Simulation summary

| Formula | Symmetry | System | Functional | Remark | Formation energy [eV] |
|---|---|---|---|---|---|
| PtSe3TeZr | #156 | neutral Se on the Pt site (SePt), 24-atom cell, chemical potentials of the pure elements | r2SCAN+D3(BJ) | - | 1.89 |
| R8 Ge | - | neutral monovacancy (VGe) (site 1 of 2), 32-atom cell, chemical potentials of the pure elements | PET-OMat-S (machine-learned potential) | - | 1.41 |
| C2NbY | #166 | neutral Nb on the Y site (NbY), 28-atom cell, chemical potentials of the pure elements | DFT-PBE | - | -0.11 |
| ZrNbC2 | R-3m | neutral C vacancy, 28-atom cell, from the pure elements | RPBE | doubtful: it includes the strain energy of another functional's geometry | 0.49 |
| LuScSi2O7 | C2 | neutral O vacancy (site 3 of 4), 33-atom cell, from the pure elements | r2SCAN+rVV10 | doubtful: it includes the strain energy of another functional's geometry | 5.92 |
| AlGaIn2O6 | #187 | neutral vacancy on the O sublattice (VO) (next to 3 Al), 30-atom cell, chemical potentials of the pure elements | DFT (LDA) | - | 6.76 |
| YCoGa5 | P4/mmm | neutral Co interstitial, 28-atom cell, from the pure elements | DFT-PBE | - | 0.64 |
| ordered TiGa0.5Al0.5 | #65 | neutral vacancy on the Al sublattice (VAl), +0.75% equibiaxial strain parallel to (100) ({100} of the underlying tetragonal lattice), 32-atom simulation cell, pure elements as reservoirs | DFT-PBEsol | - | 2.63 |